Within r2SCAN+rVV10, Mg₃Rb₂SiAs₄ (space group C222, no. 21) is found to have an electron effective mass of 0.50 m₀. Na3Sr2NpO6 (space group C2/m) was studied in r2SCAN, where its electron effective mass equals 17.00 m₀. Sr₃P₆O₆N₈ (space group P3̄, no. 147) was studied in r2SCAN, where its electron effective mass equals 0.76 m₀. VPdSrO₅ (space group P1̄, no. 2) was studied in r2SCAN, where its electron effective mass equals 17.00 m₀. Within r2SCAN+rVV10, SnHgTl₂Cl₄ (space group C2/m, no. 12) is found to have an electron effective mass of 0.39 m₀. Within r2SCAN+U, La2CoTiO6 (space group P21/c) is found to have an electron effective mass of 11.00 m₀. Within r2SCAN, SrMo₂O₁₂As₂ (space group P2₁/c, no. 14) is found to have an electron effective mass of 3.10 m₀. C₁₆H₃₂Cl₂Ga₂N₂O₂ (space group P1̄, no. 2) was studied in r2SCAN+rVV10, where its electron effective mass equals 8.70 m₀. Within r2SCAN, Ca₂TeF₂ (space group I4/mmm, no. 139) is found to have an electron effective mass of 1.20 m₀. Within r2SCAN, ordered ZnSe₀.₂S₀.₈ (space group P3m1, no. 156) is found to have an electron effective mass of 0.20 m₀. Within r2SCAN+U+rVV10, TiPbRbCl₆ (space group P1, no. 1) is found to have an electron effective mass of 10.00 m₀. YSr₂SbO₆ (space group Fm3̄m, no. 225) was studied in r2SCAN, where its electron effective mass equals 0.39 m₀. CdTlSeCl (space group P3m1, no. 156) was studied in r2SCAN+rVV10, where its electron effective mass equals 0.24 m₀. Within r2SCAN, Ru₂Nd₂O₇ (space group Fd3̄m, no. 227) is found to have an electron effective mass of 1.30 m₀. Within r2SCAN+rVV10, MnSb₄Se₇ (space group C2/m, no. 12) is found to have an electron effective mass of 0.18 m₀. Within r2SCAN+U, VTaO₄ (space group P2/c, no. 13) is found to have an electron effective mass of 4.10 m₀. Within r2SCAN+rVV10, SnIn₂CdBr₆ (space group P4mm, no. 99) is found to have an electron effective mass of 0.32 m₀. Within r2SCAN+rVV10, Ba6Bi3As (space group P21/c) is found to have an electron effective mass of 0.20 m₀. ErDyO₂Br₂ (space group P4mm, no. 99) was studied in r2SCAN+rVV10, where its electron effective mass equals 0.56 m₀. Within r2SCAN, CuLiNa₂Te₂ (space group Ibam, no. 72) is found to have an electron effective mass of 0.20 m₀. alpha-ZrBa₂F₈ was studied in r2SCAN, where its electron effective mass equals 18.00 m₀. Within r2SCAN+U, Sr2CrSnO6 (space group P4/mmm) is found to have an electron effective mass of 21.00 m₀. AlCdIO₆ (space group P3̄1c, no. 163) was studied in r2SCAN, where its electron effective mass equals 0.39 m₀. Within r2SCAN, MoIn₂O₆ (space group P4₂/mnm, no. 136) is found to have an electron effective mass of 0.72 m₀.